DFT results

crystal	symmetry	method	lowest optical phonon at the zone centre (negative if imaginary) [cm⁻¹]	mean lattice thermal conductivity at 300 K [W/(m K)]	lattice thermal conductivity across the c axis at 300 K [W/(m K)]	lattice thermal conductivity along the c axis at 300 K [W/(m K)]	mean lattice thermal conductivity at 300 K with a single isotope of each element [W/(m K)]
GaAlSb2	P-4m2	GGA-PBEsol	56.78	33.45	34.55	31.27	34.20